First-principles data

We ran r²SCAN on Zr₃TiN₄ (R-3m) and found that its formation energy is -1.90 eV/atom.
When Fe₃PdSb₄ (P6₃/mmc) is calculated with r²SCAN, the formation energy is -0.03 eV/atom.
We ran r²SCAN+rVV10 on TiRu2O7 (C2/c) and found that its formation energy is -1.75 eV/atom.
We ran r²SCAN+rVV10 on InAlBi2 (P2/m) and found that its formation energy is 0.05 eV/atom.
We ran r²SCAN on Ce₂ReOs₃ (P6₃/mmc) and found that its formation energy is -0.23 eV/atom.
When NbPO₅ (niobyl phosphate) (Ima2) is calculated with r²SCAN, the formation energy is -2.43 eV/atom.
We ran r²SCAN on Ti₂Zn₃Si (Cmmm) and found that its formation energy is -0.33 eV/atom.
We ran r²SCAN+U on NiFe2O4 (C2/m) and found that its formation energy is -1.55 eV/atom. Measurements on NiFe2O4 (cubic, Fd-3m) find a formation enthalpy of -1077 kJ/mol, or -1.595 eV/atom.
We ran r²SCAN+U on K₂BaFe₆O₁₁ (P4bm) and found that its formation energy is -1.89 eV/atom.
We ran r²SCAN+rVV10 on CuTaF8 (P-1) (no spin) and found that its formation energy is -2.67 eV/atom.
We ran r²SCAN on Ga₂O (digallium monoxide) (P2₁/c) and found that its formation energy is -1.14 eV/atom. Measurements on Ga2O (phase not stated) find a formation enthalpy of -85 kcal/mol (298 K).
We ran r²SCAN on MnIr₆AlB (F-43m) and found that its formation energy is -0.35 eV/atom.